Calculated properties

crystal; symmetry; method; remark; elastic stiffness constant C11 [GPa]; elastic stiffness constant C12 [GPa]; elastic stiffness constant C13 [GPa]; elastic stiffness constant C33 [GPa]; elastic stiffness constant C44 [GPa]
BaAg2F8; I422; DFT (PBEsol); doubtful: the cell is unstable against strain in DFT; 26.47; 19.20; 21.53; 58.28; -19.16
MoPt2; I4/mmm; DFT (PBEsol); doubtful: the cell is unstable against strain in DFT; 283.4; 368.4; 193.6; 586.7; 123.1